{"compound": "Hf2Rh2Au intermetallic", "space_group": "P4/mbm", "method": "BEEF-vdW", "remark": "doubtful", "density of states N(E) averaged over approximately E_F ± 0.2 eV [states/eV per atom]": 0.781}
{"compound": "Au2AgZn4 intermetallic", "space_group": "R-3m", "method": "hybrid DFT (HSE06)", "density of states N(E) averaged over approximately E_F ± 0.2 eV [states/eV per atom]": 0.225}
{"compound": "(0 1 0)-oriented CsVSSe2 surface", "space_group": "P-1", "system": "19.7 Å film", "method": "DFT-PBEsol", "density of states N(E) averaged over approximately E_F ± 0.2 eV [states/eV per atom]": 0.406, "spin polarisation near the Fermi level [%]": -16.04, "maximum local spin moment [μB]": 0.423}
{"compound": "(0 0 1)-oriented Zr6NO2 surface", "space_group": "Pnnm", "system": "19.4 Å film", "method": "vdW-DF2", "density of states N(E) averaged over approximately E_F ± 0.2 eV [states/eV per atom]": 0.637}
{"compound": "Ag3Cu7 intermetallic", "space_group": "P4/mmm", "method": "DFT (LDA)", "density of states N(E) averaged over approximately E_F ± 0.2 eV [states/eV per atom]": 0.310}
{"compound": "Ca2Mg4Zn intermetallic", "system": "(0001) film, about 15 Å thick (on the ordered crystal's own axes), with Ag for the outermost Mg", "method": "hybrid DFT (HSE06)", "remark": "doubtful", "density of states N(E) averaged over approximately E_F ± 0.2 eV [states/eV per atom]": 0.488}
{"compound": "VPdAu", "space_group": "I4mm", "system": "(110) surface, 5.8 Å film", "method": "HSEsol", "density of states N(E) averaged over approximately E_F ± 0.2 eV [states/eV per atom]": 0.398}
{"compound": "Rh3Zn2Al", "space_group": "Cmmm", "system": "(010) surface, 6.3 Å film", "method": "hybrid DFT (HSE06)", "density of states N(E) averaged over approximately E_F ± 0.2 eV [states/eV per atom]": 0.362}
{"compound": "Ta6V7", "space_group": "R-3m", "system": "(10-11) surface, 12.8 Å film", "method": "DFT-PBEsol", "density of states N(E) averaged over approximately E_F ± 0.2 eV [states/eV per atom]": 1.166}
{"compound": "Zr2MnRh intermetallic", "space_group": "P4/mmm", "method": "HISS", "remark": "doubtful", "density of states N(E) averaged over approximately E_F ± 0.2 eV [states/eV per atom]": 0.224}
{"compound": "Zr8Sn", "system": "(110) film, about 14 Å thick ({100} on the underlying cubic axes), with Sc for the outermost Zr", "method": "hybrid DFT (HSE06)", "density of states N(E) averaged over approximately E_F ± 0.2 eV [states/eV per atom]": 1.087}
{"compound": "TiPd2Sn intermetallic", "space_group": "I4/mmm", "system": "(1 0 0) surface, 6.4 Å film", "method": "DFT-PBEsol", "density of states N(E) averaged over approximately E_F ± 0.2 eV [states/eV per atom]": 1.088}